Calculated properties

Within B2GP-PLYP-D3(BJ)//ωB97X-D3(BJ), the gas-phase dissociative electron attachment e⁻ + Mg(EtCp)F → Mg(EtCp)⁻ + F (remark: not checked against measurements) is found to have a thermochemical threshold energy at 0 K of 5.07 eV.
Within PBE0-D3(BJ)//ωB97X-D3(BJ), the gas-phase dissociative ionization e⁻ + Ir(iPr-amd)(C2H4) → Ir(iPr-amd) + C2H4⁺ + 2 e⁻ (iPr-amd: N,N'-diisopropylacetamidinato) (remark: not checked against measurements) is found to have a thermochemical threshold energy at 0 K of 12.90 eV.
gas-phase PF3⁺ formation via e⁻ + Cr(CO)5(PF3) → Cr(CO)5 + PF3⁺ + 2e⁻ was studied in PBE0-D3(BJ)//ωB97X-D3(BJ) (remark: not checked against measurements), where its thermochemical threshold energy at 0 K equals 12.98 eV.
the gas-phase dissociative electron attachment e⁻ + Mg(EtCp)(NH2) → Mg(EtCp)⁻ + NH2 was studied in B2GP-PLYP-D3(BJ)//ωB97X-D3(BJ) (remark: not checked against measurements), where its thermochemical threshold energy at 0 K equals 2.56 eV.
Within B2GP-PLYP-D3(BJ)//ωB97X-D3(BJ), the gas-phase dissociative ionization e⁻ + LaH(OiPr)2 → LaH(OiPr)⁺ + OiPr + 2 e⁻ (remark: not checked against measurements) is found to have a thermochemical threshold energy at 0 K of 9.96 eV.
the gas-phase dissociative electron attachment e⁻ + BMe2(hfac) → BMe(hfac) + CH3⁻ (hfac: hexafluoroacetylacetonato) was studied in PBE0-D3(BJ)//ωB97X-D3(BJ) (remark: not checked against measurements), where its thermochemical threshold energy at 0 K equals 1.64 eV.
the gas-phase dissociative electron attachment e⁻ + Ti(CH2Ph)Cl3 → Ti(CH2Ph)Cl2⁻ + Cl was studied in B2GP-PLYP-D3(BJ)//ωB97X-D3(BJ) (remark: not checked against measurements), where its thermochemical threshold energy at 0 K equals 2.73 eV.
the gas-phase dissociative ionization e⁻ + Hf(OMe)4(NMe3) → Hf(OMe)3(NMe3)⁺ + OCH3 + 2 e⁻ was studied in PBE0-D3(BJ)//ωB97X-D3(BJ) (remark: not checked against measurements), where its thermochemical threshold energy at 0 K equals 8.77 eV.
the gas-phase dissociative electron attachment e⁻ + SeCl(OSiMe3) → Se(OSiMe3)⁻ + Cl was studied in ωB97M-V//ωB97X-D3(BJ) (remark: not checked against measurements), where its thermochemical threshold energy at 0 K equals 0.62 eV.
the gas-phase dissociative electron attachment e⁻ + TiCl3(dmp) → TiCl3 + dmp⁻ (dmp: 3-dimethylaminopropyl) was studied in PBE0-D3(BJ)//ωB97X-D3(BJ) (remark: not checked against measurements), where its thermochemical threshold energy at 0 K equals 2.79 eV.
the gas-phase dissociative ionization e⁻ + Nb(O)HEt2 → Nb(O)HEt + C2H5⁺ + 2 e⁻ was studied in ωB97M-V//ωB97X-D3(BJ) (remark: not checked against measurements), where its thermochemical threshold energy at 0 K equals 10.80 eV.
the gas-phase ion-pair formation e⁻ + SnMe3(GeH3) → SnMe2(GeH3)⁺ + CH3⁻ + e⁻ was studied in CCSD(T)//ωB97X-D3(BJ) (remark: not checked against measurements), where its thermochemical threshold energy at 0 K equals 9.34 eV.
Within ωB97M-V//ωB97X-D3(BJ), the reaction Cr(CO)5(N2)(g) + e⁻ → Cr(CO)4(N2)⁺(g) + CO(g) + 2e⁻ (remark: far from the other functionals; the double hybrid and the other functionals disagree; a ground state's spin is unsure) is found to have a thermochemical threshold energy at 0 K of 8.46 eV.
Within ωB97M-V//ωB97X-D3(BJ), the gas-phase dissociative ionization e⁻ + CH2NMe2 → NMe2⁺ (rearranged) + CH2 + 2 e⁻ (parent molecule: dimethylaminomethyl radical) (remark: not checked against measurements) is found to have a thermochemical threshold energy at 0 K of 9.89 eV.
the gas-phase dissociative ionization e⁻ + SbMe2Ph → SbMePh + CH3⁺ + 2 e⁻ was studied in PBE0-D3(BJ)//ωB97X-D3(BJ) (remark: not checked against measurements), where its thermochemical threshold energy at 0 K equals 12.39 eV.
the gas-phase dissociative electron attachment e⁻ + Sb(SMe)3 → Sb(SMe)2 + SMe⁻ was studied in r2SCAN-D4//ωB97X-D3(BJ) (remark: not checked against measurements), where its thermochemical threshold energy at 0 K equals 0.65 eV.